Calculated properties

1. tetradymite (Bi2Te2S) [R-3m], -1% uniaxial strain along [11-20]: r2SCAN+rVV10 lowest optical-branch frequency at the BZ center (negative for an imaginary mode) 36.12 1/cm